Simulation summary

crystal & system & method & remark & activation energy of the reaction from the adsorbed state, from the local Arrhenius slope at 250 °C [eV] & log10 of the forward rate constant from the adsorbed state (s⁻¹) at 250 °C & log kb (base 10, backward reaction, s⁻¹) at 250 °C & log10 of the reactive uptake coefficient at 250 °C \\
\hline
a-SiO₂ slab with 4.1 surface OH per nm² & reaction O-H* + HfCp(NMe2)3 → O-Hf(C5H5)(NMe2)2* + HNMe2 (HfCp(NMe2)3 = (cyclopentadienyl)tris(dimethylamido)hafnium) at a full inhibitor layer of 2,2,6,6-tetramethyl-3,5-heptanedione (enol) (bound by Hthd + OH* → C11H19O2* + H2O; 1.4 per nm²), 10 Pa gas pressure, 1.45 nm² cell & transition-state theory on rev-vdW-DF2//r2SCAN+rVV10 & not checked against measurements; one patch of a glass that a learned potential made; the reference layer relaxed to a lower form; the slab has a lower form; with estimated vibrations & 1.48 & -4.7 & 10.1 & -17.2 \\